## isolated system of one neutral vanadium atom and one neutral copper atom, lowest-lying state found, central collision (b = 0), energy in the centre-of-mass frame
scalar-relativistic Hartree-Fock results
remark: not checked against measurements
minimum interatomic separation R$_{min}$ in a collision at 3 eV: 1.855 Å
minimum interatomic separation R$_{min}$ in a collision at 10 eV: 1.515 Å
minimum interatomic separation R$_{min}$ in a collision at 30 eV: 1.219 Å
minimum interatomic separation R$_{min}$ in a collision at 100 eV: 0.942 Å
minimum interatomic separation R$_{min}$ in a collision at 300 eV: 0.716 Å
minimum interatomic separation R$_{min}$ in a collision at 1000 eV: 0.518 Å

## gas-phase reaction CH3N(CH3)CH2CHNCH3 → CH3N(CH3)CH2CHN + CH3
ωB97M-V//PBE0-D3(BJ) in PySCF results
remark: not checked against measurements
molar reaction enthalpy at 298 K: 311.9 kJ/mol

## GaAl7N8 (Cm), Bi on Ga's site, an ordered alloy
DD-RSH-CAM results
remark: spin-orbit coupling matters here, and is left out
ε(+1/+2) − E$_v$: 2.58 eV
E$_c$ − ε(+1/+2): 3.40 eV
ε(0/+1) − E$_v$: 3.31 eV
E$_c$ − ε(0/+1): 2.68 eV

## bare (100) face of TiN, reaction MoCl5 → MoCl4* + Cl* at a full inhibitor layer of acetylacetone (enol) (bound by Hacac → C5H7O2* + ½ H2; 3.4 per nm²), less one molecule per cell,, slab cell with a surface area of 1.78 nm²
r2SCAN+rVV10 results
remark: an unconfirmed saddle
QTAIM charge of the reacting Ti atom at the transition state: 1.90 e
QTAIM charge of the reacting Mo atom at the transition state: 1.65 e
QTAIM charge of the reacting Cl atom at the transition state: -0.64 e

## Si(100)-(2×1):H,NH$_2$ with one of each on every dimer and all NH$_2$ along the same edge of the row, surface Si atom (bonded to N and 3 Si; 1.7 Å below the surface's top heavy atom; one of 4 alike)
HSE06 ΔSCF on r2SCAN+rVV10 geometries results
E$_B$(Si 2p3/2) (E$_{vac}$ = 0, calibrated to one experimental line): 104.03 eV
Si 2p3/2 chemical shift referenced to the substrate's own Si 2p3/2 line: 0.68 eV

## the reaction SiCl* → Cl* + Si* on Si-terminated hexagonal MoSi2(10-11)
r2SCAN+rVV10//rev-vdW-DF2 results
remark: the same calculation in rev-vdW-DF2 missed its lab check
activation energy from the adsorbed reactant: 0.84 eV

## gaseous LuI, name: lutetium monoiodide
ωB97M-V//ωB97X-D3(BJ) results
remark: not checked against measurements; includes a large, rough spin-orbit shift; more diffuse functions might bind the anion more; probably a little low, as the bonds to iodine come out too short
vertical detachment energy of the anion: 0.27 eV

## alpha-quartz SiO$_2$, nearest-neighbor B$_\text{Si}$–P$_\text{Si}$ pair, lowest-energy configuration for each charge state
HSE06 hybrid DFT results
remark: not checked against measurements
relaxation volume for q = +1, E$_F$ at the VBM: -29.8 Å^3
relaxation volume of the defect with charge +1, electron chemical potential at the CBM: -12.9 Å^3

## InGaZnO$_4$ (P2/m), nearest-neighbor N$_\text{O}$–Zn$_\text{Ga}$ pair, Ga and Zn ordered in rows, charge +1, spin 1/2, on the O site with 2 Ga and 2 Zn at a mean 1.99 Å, about Cs symmetry, nucleus: O with 1 Ga at 1.88 Å and 3 Zn at 1.96 to 2.20 Å, 3.25 Å from the atom with the most spin, mean of 2 alike
HSE06 hybrid DFT results
remark: this charge is never the stable one
¹⁷O principal hyperfine coupling constant (smallest in magnitude): -1.97 MHz
oxygen-17 hyperfine interaction tensor eigenvalue with the middle absolute value: -2.01 MHz
oxygen-17 hyperfine interaction tensor eigenvalue farthest from zero: -6.85 MHz
A$_{iso}$^core(¹⁷O): 1.18 MHz

## a-In-Zn-O (cation ratio In:Zn = 1:1), Zn atom (bonded to 5 O at 1.98 to 2.14 Å), pristine, quenched model 2
r2SCAN meta-GGA results
remark: such values missed their lab check; a learned potential made the glass
⁶⁷Zn NMR quadrupolar coupling parameter C_Q: 14.0 MHz
EFG tensor asymmetry: 0.19

## the aqueous cleavage of the Si-O bond of Si(OCH2CH3)3-OCH2CH3 by water, 3 further explicit waters, in pure water, an alternative to the lowest path found, direct path with no adduct
ωB97M-V/C-PCM//B3LYP-D4 results
remark: this method missed its lab check
Gibbs free energy of activation ΔG‡ at 25 °C for the greatest climb from the reactants or any previously reached minimum: 111.3 kJ/mol

## gas-phase reaction MgCl(hmds) → MgCl + hmds, hmds: bis(trimethylsilyl)amido
PBE0-D3(BJ) results
Mg-N bond distance to the departing ligand in the reactant complex: 1.913 Å
total bond order to the leaving ligand (Wiberg-Mayer analysis): 0.30
relaxed force constant of the breaking bond: 232 N/m
q$_{Bader}$(LG), reactant (LG = leaving group): -0.84 e
electronic dissociation energy to unrelaxed fragments: 403 kJ/mol